* Bi3InS6 (space group R3m, #160), under biaxial strain of +3% in the (0001) plane: PET-MAD-S 1.6+D3(BJ) (machine-learned potential) (remark: without LO-TO splitting) highest zone-center phonon frequency 263 cm-1
* NaBaAgSnS4 (space group I-4, #82), under 2 GPa pressure: DFT-r2SCAN (remark: without LO-TO splitting) highest zone-center phonon frequency 361 cm-1
* LiCu2VSe4 (space group P-42m): DFT-r2SCAN (remark: without LO-TO splitting) highest zone-center phonon frequency 413 cm-1
* ZnHgS2 (space group Pmn21, #31), under biaxial strain of -1.5% in the (001) plane: DFT-r2SCAN (remark: without LO-TO splitting) highest zone-center phonon frequency 332 cm-1
* ZnHgSeTe (space group P3m1), +1.5% biaxial strain in the (001) plane: Stillinger-Weber (force field) (remark: without LO-TO splitting) highest zone-center phonon frequency 300 cm-1
* inverse perovskite La3InO: DFT-HSE06 (remark: without LO-TO splitting) highest zone-center phonon frequency 339 cm-1
* HfPt (space group P4/nmm, #129): DFT-PBEsol (remark: without LO-TO splitting) highest zone-center phonon frequency 151 cm-1
* ScCu3Ga2O6 (space group P-3m1): DFT-r2SCAN (remark: without LO-TO splitting) highest zone-center phonon frequency 760 cm-1
* SrPdAuSi2 (space group I-4m2, #119), under uniaxial strain of -1.2% in the [110] direction: DFT-HSE06 (remark: without LO-TO splitting) highest zone-center phonon frequency 335 cm-1
* SrZnAs (space group C2/m, #12), in the SrZnP lattice: DFT-HSE06 (remark: without LO-TO splitting) highest zone-center phonon frequency 209 cm-1
* In3Al2N3P2 (space group R3m, #160): PET-OMat-S (machine-learned potential) (remark: without LO-TO splitting) highest zone-center phonon frequency 684 cm-1
* Be3Hg2ZnS6 (space group P3m1, #156): PET-OMat-S (machine-learned potential) (remark: without LO-TO splitting) highest zone-center phonon frequency 620 cm-1
* Rb3NbO4 (space group Imm2): MACE-MPA-0 (machine-learned potential) (remark: without LO-TO splitting) highest zone-center phonon frequency 780 cm-1
* K2Ba2AsP (space group P-4m2, #115): DFT-PBEsol (remark: without LO-TO splitting) highest zone-center phonon frequency 189 cm-1
* NaO3 (space group P21, #4), +1% [001] uniaxial strain, lateral dimensions fixed: DFT-r2SCAN (remark: doubtful: the differences between the cells may be largely numerical noise or rounding; without LO-TO splitting) highest zone-center phonon frequency 1082 cm-1
* Hg3NI3 (space group Pm): PET-OMat-S (machine-learned potential) (remark: without LO-TO splitting) highest zone-center phonon frequency 487 cm-1
* Lu6Pb3O2 (space group I4/mmm): DFT-HSE06 (remark: without LO-TO splitting) highest zone-center phonon frequency 350 cm-1
* MnGaGe (space group P4/nmm, #129), under biaxial strain of -2.4% in the (100) plane: PET-OMat-S (machine-learned potential) (remark: without LO-TO splitting) highest zone-center phonon frequency 280 cm-1
* Zr2ReRh (space group P4/mmm, #123): DFT-PBEsol (remark: without LO-TO splitting) highest zone-center phonon frequency 272 cm-1
* Ir2CoAl3 (space group P4/mmm, #123): DFT-HSE06 (remark: without LO-TO splitting) highest zone-center phonon frequency 419 cm-1
* MgCd2HgSe4 (space group I-42m, #121), under biaxial strain of +1.2% in the (001) plane: DFT-HSE06 (remark: without LO-TO splitting) highest zone-center phonon frequency 271 cm-1
* Pb2GeSiS8 (space group C2/m, #12): DFT-PBEsol (remark: without LO-TO splitting) highest zone-center phonon frequency 404 cm-1
* Ca4N2Se (space group Cmcm): DFT-PBEsol (remark: without LO-TO splitting) highest zone-center phonon frequency 502 cm-1
* CoB (space group Pnma, #62): HISS (remark: without LO-TO splitting) highest zone-center phonon frequency 743 cm-1